Calculated properties

detailed balance with unit sticking on RPBE//rev-vdW-DF2 predicts that O3 on Cu(111) (remark: the same calculation in rev-vdW-DF2 missed its lab check on binding energies; some starts fell apart, so it may be short-lived) has a desorption rate constant at 200 °C, log10(k/s⁻¹) of 1.2, a desorption rate constant at 300 °C, log10(k/s⁻¹) of 3.9 and a desorption rate constant at 400 °C, log10(k/s⁻¹) of 5.7.